First-principles data

- Li$_{2}$AgSb (#216): r²SCAN calculated E$_{gap}$ 0.66 eV
- CsPt$_{2}$Hg$_{3}$ (#191): r2SCAN+rVV10 cell volume per atom 25.0 A^3/atom
- K$_{3}$VF$_{5}$ (#193): r2SCAN+U mass density 3.10 g/cm3, energy above the lowest-energy combination of other phases 90 meV/atom
- LiOsO$_{3}$ (#74): a learned potential, which relaxed it where DFT didn't MLIP equilibrium volume V$_{0}$ 9.77 A^3/atom, energy of formation from structural optimisation using only a machine-learning force field -1.379 eV per atom, MLIP hull distance at the MLIP-optimized geometry 39 meV/atom
- PdPb (#221): r²SCAN cell volume per atom 20.6 A^3/atom
- ZrMoSb$_{4}$ (#8): r²SCAN mass density 7.97 g/cm3, energy above the lowest-energy combination of other phases 18 meV/atom, atomization energy per atom 3.88 eV per atom, electronic density of states at the Fermi level N(E$_{F}$) 0.07 per eV per atom
- CoOs2Be3 (P63/mmc): GGA-PBE cell volume per atom 10.1 A^3/atom
- SbTe (#164): r²SCAN cell volume per atom 33.7 A^3/atom
- Pb$_{2}$SnF$_{6}$ (#2): GGA-PBE mass density 6.24 g/cm3, atomization energy per atom 4.10 eV per atom
- KCaSb (P63/mmc): r2SCAN+rVV10 cell volume per atom 31.4 A^3/atom
- CrVBr$_{4}$ (#15): r2SCAN+U+rVV10 calculated minimum direct energy gap 1.25 eV
- ZrIrSi (#62): r²SCAN cell volume per atom 16.0 A^3/atom